DFT results

## 4H-carborundum, Pt interstitial, 4H polytype, charge -2, atom: Pt with 3 C at 2.03 to 2.38 Å and 5 Si at 2.15 to 2.57 Å, part of the defect
HSE06 ΔSCF on r²SCAN geometries results
remark: such values missed their lab check, which had only other elements
Pt 4f core-level binding energy shift relative to interstitial Pt in charge state 0: -1.31 eV